DFT results

Within r²SCAN, the (0 0 1) surface plane of Gd₂SiO₅ (gadolinium oxyorthosilicate) in C2/c (top layer Gd, then O) is found to have a perpendicular relaxation of the outermost gadolinium atoms away from the slab's central plane of -0.41 angstrom. The (101) surface of NaGdO2 in I41/amd (ending in Na over O) was studied in r²SCAN, where its perpendicular relaxation of the outermost sodium atoms away from the slab's central plane equals -0.04 angstrom. Within r2SCAN+rVV10, the (0 1 0) surface plane of Sr₃ScSb₃ (strontium scandium antimonide) in P2₁/c (top layer Sb, then Sr, a half-occupied layer of Sr, a half-occupied layer of Sr and ScSb₂) is found to have a perpendicular relaxation of the outermost antimony atoms away from the slab's central plane of 0.07 angstrom. Within r²SCAN, the (0 1 0) surface plane of Ti₂MoC₃ (titanium molybdenum carbide) in Pnma (top layer Ti₂MoC₃, then Ti₂MoC₃) is found to have a perpendicular relaxation of the outermost titanium atoms away from the slab's central plane of -0.08 angstrom, a perpendicular relaxation of the outermost molybdenum atoms away from the slab's central plane of -0.17 angstrom and a perpendicular relaxation of the outermost carbon atoms away from the slab's central plane of 0.04 angstrom. The (1 1 0) surface plane of PbTe₃ (lead telluride) in P4/nmm (top layer PbTe₃, then PbTe₃) was studied in r2SCAN+rVV10, where its perpendicular relaxation of the outermost lead atoms away from the slab's central plane equals -0.12 angstrom. The (1 1 0) surface plane of Pb (lead) in Fm3̄m (top layer Pb, then Pb) was studied in r²SCAN, where its perpendicular relaxation of the outermost lead atoms away from the slab's central plane equals -0.30 angstrom. Within r²SCAN, intermetallic LaRh₂Sn₄(1 0 1) surface in Pnma (top layer Rh, then Sn, a half-occupied layer of Sn, a half-occupied layer of Sn, Sn, Rh, Rh and Rh) is found to have a perpendicular relaxation of the outermost rhodium atoms away from the slab's central plane of -0.28 angstrom. Ge₂O₃(0001) surface in R3̄ (top layer Ge, then 3 O) was studied in r2SCAN+rVV10, where its perpendicular relaxation of the outermost germanium atoms away from the slab's central plane equals 0.01 angstrom. Within r²SCAN, intermetallic YCoIn₅(1 1 2) surface in P4/mmm (top layer 2 In, then YCoIn) is found to have a perpendicular relaxation of the outermost indium atoms away from the slab's central plane of 0.15 angstrom. The (221) surface of LaCoB3O7 in Cmme (ending in 2 O over B) was studied in r2SCAN+U, where its perpendicular relaxation of the outermost oxygen atoms away from the slab's central plane equals -0.07 angstrom. Within r2SCAN+rVV10, Cs₃SmP₂S₈(0 0 1) surface in P2₁/c (top layer Cs, then S) is found to have a perpendicular relaxation of the outermost cesium atoms away from the slab's central plane of -0.09 angstrom. Sc₂O₂Te(1 0 3) surface in I4/mmm (top layer O, then Sc₂Te) was studied in r²SCAN, where its perpendicular relaxation of the outermost oxygen atoms away from the slab's central plane equals -0.03 angstrom.